Sc2AlN3 (C2/m), ε_[100] = -4.5%, uniaxial by GGA-PBEsol → energy relative to the unstrained cell 29.45 meV/atom, uniaxial stress, positive in tension -20.16 GPa
alpha-gallium nitride, -1.5% biaxial strain parallel to (0001) by GFN1-xTB (tight binding) → energy relative to the unstrained cell 4.046 meV/atom, mean in-plane stress, positive in tension -3.384 GPa
ordered Ga0.4Al0.6As (I-4m2), +0.8% biaxial strain parallel to (001) by GFN1-xTB (tight binding) → energy relative to the unstrained cell 0.701 meV/atom, mean in-plane stress, positive in tension 0.601 GPa
MoCrC2 (P6_3/mmc), -3% biaxial strain parallel to (0001) by GGA-PBEsol → energy relative to the unstrained cell 39.13 meV/atom, mean in-plane stress, positive in tension -23.84 GPa
La2FeAlO6 (R-3), ε_[1-100] = -1.2%, uniaxial by PET-OMat-S (machine-learned potential) → energy relative to the unstrained cell -0.491 meV/atom, uniaxial stress, positive in tension -2.598 GPa
Ag2HfMoF12 (Cmmm), +2% strain along [010], no Poisson relaxation by rev-vdW-DF2 → energy relative to the unstrained cell 0.168 meV/atom, uniaxial stress, positive in tension 0.300 GPa
wurtzite zinc oxide, +1.6% strain along [1-100], no Poisson relaxation by MACE-MPA-0 (machine-learned potential) → energy relative to the unstrained cell 1.838 meV/atom, uniaxial stress, positive in tension 2.926 GPa
karrooite (magnesium dititanate), [010], [001] shear strain component = +6.75% by GGA-PBEsol → energy relative to the unstrained cell 12.79 meV/atom, shear stress 5.356 GPa
Cs2PbSnBr6 (P4/mmm), +2.4% uniaxial strain along [100] by CHGNet 0.3.0 (machine-learned potential) → energy relative to the unstrained cell 1.204 meV/atom, uniaxial stress, positive in tension 0.367 GPa
LuCoMnO4 (R3m), -3% biaxial strain parallel to (0001) by GGA-PBE (remark: doubtful) → energy relative to the unstrained cell 17.14 meV/atom
ordered Hf0.5Zr0.25Ti0.25O2 (P2), ε_[001] = +1.6%, uniaxial by GGA-PBE → energy relative to the unstrained cell 0.988 meV/atom, uniaxial stress, positive in tension 1.585 GPa
ordered W0.5Mo0.5O3 (P4mm), +2% biaxial strain parallel to (001) by MACE-MPA-0 (machine-learned potential) → energy relative to the unstrained cell 13.60 meV/atom, mean in-plane stress, positive in tension 7.540 GPa
H4SnN2F2 (C2/m), [001], [010] shear strain component = +0.75% by MACE-MPA-0+D3(BJ) (machine-learned potential) → energy relative to the unstrained cell -0.007 meV/atom, shear stress -0.031 GPa
Sn2GeTe3 (P-3m1), [1-100], [11-20] shear strain component = +5.4% by CHGNet 0.3.0 (machine-learned potential) → energy relative to the unstrained cell 0.736 meV/atom, shear stress 0.125 GPa
2H-copper gallium oxide, +1% biaxial strain parallel to (0001) by PET-OMAD-S+D3(BJ) (machine-learned potential) → energy relative to the unstrained cell 1.913 meV/atom, mean in-plane stress, positive in tension 2.803 GPa
Sn5SiGe6 (P31m), +2% biaxial strain parallel to (0001) by GGA-PBE (remark: doubtful) → energy relative to the unstrained cell 7.782 meV/atom
ordered Mg2Sn0.5Si0.5O4 (F-43m), -1.6% biaxial strain parallel to (001) by rigid-ion Morse (force field) → energy relative to the unstrained cell 3.224 meV/atom, mean in-plane stress, positive in tension -3.055 GPa
ZrNb5CN5 (P4mm), ε_[001] = -0.8%, uniaxial by MACE-MPA-0 (machine-learned potential) → energy relative to the unstrained cell 0.772 meV/atom, uniaxial stress, positive in tension -2.815 GPa
TlScS2 (P6_3/mmc), +2% biaxial strain parallel to (0001) by RPBE → energy relative to the unstrained cell 5.481 meV/atom, mean in-plane stress, positive in tension 1.796 GPa
Ca3AsSb (Pmm2), +1% biaxial strain parallel to (001) by vdW-DF-cx → energy relative to the unstrained cell 1.479 meV/atom, mean in-plane stress, positive in tension 0.658 GPa
LiAuF6 (R-3), +1.6% biaxial strain in the (0001) plane, other dimensions held by SevenNet-0 (machine-learned potential) → energy relative to the unstrained cell 0.726 meV/atom, mean in-plane stress, positive in tension 0.429 GPa
orthorhombic Ag3Sn, ε_[100] = +2.25%, uniaxial by PET-OMat-S (machine-learned potential) → energy relative to the unstrained cell 1.396 meV/atom, uniaxial stress, positive in tension 0.971 GPa
Co2NiCu2 (Imm2), +1% biaxial strain in the (010) plane, other dimensions held by GGA-PBEsol (remark: doubtful) → energy relative to the unstrained cell 2.803 meV/atom
PX-phase lead titanate, +1.2% biaxial strain parallel to (001) by r²SCAN → energy relative to the unstrained cell 0.905 meV/atom, mean in-plane stress, positive in tension 1.073 GPa